Computed values

crystal  space group  case  functional  remark  result  observed
B2 CoFe  #221  -0.8% uniaxial strain along [001]  PBEsol  -  density of states within about 0.2 eV of the Fermi level 0.828 states/eV per atom; mean Fermi velocity 3.595 10⁵ m/s; spin polarisation near the Fermi level -62.45 %; largest spin moment on one atom 2.709 μB; magnetocrystalline anisotropy (positive for an easy axis) -0.005 meV/atom; magnetocrystalline anisotropy per volume (positive for an easy axis) -0.079 MJ/m³  unstrained Fe0.5Co0.5 (alloy): magnetic anisotropy constant = -0.0068 MJ/m³ (293 K, K1; composition in %); unstrained CoFe (CuZn type, Pm-3m): ordered moment = 3 μB (for Fe, ordered state)
SnHfReS6  #156  -  rMS-RPBEl  -  density of states within about 0.2 eV of the Fermi level 0.270 states/eV per atom; spin polarisation near the Fermi level 51.42 %; largest spin moment on one atom 0.870 μB  -
Ta3W2  #12  -  r2SCAN  -  density of states within about 0.2 eV of the Fermi level 0.813 states/eV per atom; shear modulus (Hill average) 73.87 GPa; Young's modulus (Hill average) 201.3 GPa; Poisson's ratio (Hill average) 0.362; longitudinal speed of sound in a polycrystal 4.391 km/s; transverse speed of sound in a polycrystal 2.040 km/s  Ta0.6W0.4 (alloy, Im-3m): Young's modulus = 290 GPa (polycrystal, powder metallurgy, read from smoothed curve)
Hf2Ru3N5  #139  -  SCAN  -  density of states within about 0.2 eV of the Fermi level 0.346 states/eV per atom; spin polarisation near the Fermi level -48.55 %; largest spin moment on one atom 1.074 μB  -
SnGe  #38  -1.5% uniaxial strain along [100], other dimensions held  PBEsol  -  density of states within about 0.2 eV of the Fermi level 0.380 states/eV per atom; uniaxial stress, positive in tension -2.078 GPa  -
Mg2ScAs2  #164  -2% biaxial strain in the (10-10) plane  SG4  -  density of states within about 0.2 eV of the Fermi level 0.436 states/eV per atom  -
TiSiGe  #43  +1% uniaxial strain along [100]  LAK  -  density of states within about 0.2 eV of the Fermi level 0.332 states/eV per atom  -
VPd2Au  Cmcm  -  PBEsol  not the ground state  density of states within about 0.2 eV of the Fermi level 1.151 states/eV per atom; spin polarisation near the Fermi level 67.66 %; largest spin moment on one atom 1.442 μB; energy relative to the P4/mmm structure 45.52 meV/atom  -
CoNi2Si6  I4/mmm  -  PBEsol  -  density of states within about 0.2 eV of the Fermi level 0.156 states/eV per atom  -
TiNiAl6  #12  -  PBEsol  -  density of states within about 0.2 eV of the Fermi level 0.419 states/eV per atom  -
TiRh4Zn2Ge  #123  +2% biaxial strain in the (001) plane  r2SCAN+SOC  -  density of states within about 0.2 eV of the Fermi level 0.320 states/eV per atom  -
MgNiGe2  Cmcm  -  BLYP  -  density of states within about 0.2 eV of the Fermi level 0.347 states/eV per atom  -